Calculated properties

monoclinic titanium orthosilicate (TiSiO4) (C2), +4.5% uniaxial strain along [001], other dimensions held | r²SCAN | energy relative to the unstrained cell: 7.994 meV/atom | uniaxial stress, positive in tension: 3.411 GPa
In6GaAlN8 (P3m1), +1.5% biaxial strain in the (0001) plane | GFN1-xTB (tight binding) | energy relative to the unstrained cell: 3.345 meV/atom | mean in-plane stress, positive in tension: 2.193 GPa
AuAg2Sn3 (Fmm2), -1% uniaxial strain along [100] | PET-OMAD-S (machine-learned potential) | energy relative to the unstrained cell: 0.351 meV/atom | uniaxial stress, positive in tension: -0.520 GPa
YGaAl4N6 (Cm), +1% biaxial strain in the (001) plane, other dimensions held | PET-OMat-S (machine-learned potential) | energy relative to the unstrained cell: 2.823 meV/atom | mean in-plane stress, positive in tension: 3.767 GPa
gallium nitride (GaN), +4.5% shear strain between [1-100] and [0001] | PBEsol | energy relative to the unstrained cell: 6.610 meV/atom | shear stress: 4.138 GPa
TaNbP2 (Imm2), -0.8% biaxial strain in the (001) plane | PBE | energy relative to the unstrained cell: 2.563 meV/atom | mean in-plane stress, positive in tension: -3.045 GPa
Sn3Si (P3m1), -3% biaxial strain in the (0001) plane, other dimensions held | PBE+D3(BJ) | energy relative to the unstrained cell: 20.95 meV/atom | mean in-plane stress, positive in tension: -3.751 GPa
Ga3NPAs (P3m1), +2.4% biaxial strain in the (11-20) plane, other dimensions held | PET-OMat-S (machine-learned potential) | energy relative to the unstrained cell: 12.20 meV/atom | mean in-plane stress, positive in tension: 4.060 GPa